## an isolated pair of neutral Rh and La atoms, lowest electronic state found, head-on collision, by centre-of-mass energy
scalar-relativistic CCSD(T) results
remark: not checked against measurements; less sure, as one determinant describes the pair poorly
minimum approach distance at an energy of 1 eV: 1.705 angstrom
minimum approach distance at an energy of 3 eV: 1.665 angstrom
minimum approach distance at an energy of 10 eV: 1.564 angstrom
minimum approach distance at an energy of 30 eV: 1.408 angstrom
minimum approach distance at an energy of 1000 eV: 0.720 angstrom

## oxygen–lead neutral-atom pair in isolation, energies in the center-of-mass system, collision at zero impact parameter, lowest state found
scalar-relativistic ωB97M-V results
remark: not checked against measurements
minimum approach distance at an energy of 300 eV: 0.724 angstrom
minimum approach distance at an energy of 1000 eV: 0.507 angstrom
minimum approach distance at an energy of 3000 eV: 0.3407 angstrom